Formula  Space group  System  Theory  Remark  Result
thermal ALD of NiSi on Ni/Si-terminated NiSi(111) from Ni(tmeda)Cl2, then SiH3N(CH3)2  -  doses: 10 Pa for 2 s then 100 Pa for 10 s, with 5 s purges, tmeda: tetramethylethylenediamine  a mean-field microkinetic model on r²SCAN+rVV10//rev-vdW-DF2 (worse than guessing on published processes)  this model missed its lab check; growth from the precursor alone may be false; the model has no sink for the precursor's carbon, so any that stays limits growth; some by-products' volatility is assumed; the precursor may be bound too weakly, as this method favours another spin; self-limited growth, off the film's composition, with solid C favoured; the amount may depend on the film's assumed reach  net Ni loading per cycle at T = 300 °C 12 atoms/nm²; net Si loading per cycle at T = 300 °C 25 atoms/nm²; net Ni loading per cycle at T = 400 °C 17 atoms/nm²; net Si loading per cycle at T = 400 °C 33 atoms/nm²
amorphous InGaZnO4 with a low mass density of 5.24 g cm⁻³  -  Zn atom (bonded to 4 O; 2.32 Å from the defect) at an O vacancy (charge +2; the missing O was bonded to 2 Ga and 1 Zn; nearest metals Ga at 1.8 Å, Ga at 2.0 Å, Zn at 2.3 Å, Zn at 3.0 Å and Zn at 3.7 Å)  HSE06 on r²SCAN geometries  such values missed their lab check; a learned potential made the glass; includes a lasting rearrangement of the glass  electric quadrupole interaction constant C_Q(⁶⁷Zn) -32.1 MHz
diamond cubic Si  #227  nearest-neighbor Pt_Si–C_i pair, charge +1, spin 1/2, about Cs symmetry, nucleus: Si with 1 C at 1.84 Å, 3 Si at 2.33 to 2.44 Å and 1 Pt at 2.68 Å, 1.84 Å from the atom with the most spin  HSE06  the isotropic part lacks core polarization  smallest-magnitude principal value of the ²⁹Si hyperfine tensor 29.2 MHz; ²⁹Si principal hyperfine coupling constant (intermediate in magnitude) 30.1 MHz; silicon-29 hyperfine interaction along the principal axis of strongest coupling 31.6 MHz
bare C54-TiSi2(001)  -  reaction Hf(NMe2)4 → C8H23HfN4* + H* (by C-H scission; Hf(NMe2)4 = tetrakis(dimethylamido)hafnium) at a full inhibitor layer of acetylacetone (enol) (bound by Hacac → C5H7O2* + H*; 2.6 per nm²), 1.57 nm² cell  r²SCAN+rVV10  not checked against measurements; other bonds change too; the slab has a lower form  reaction energy to the adsorbed products, relative to the separated reactants -0.41 eV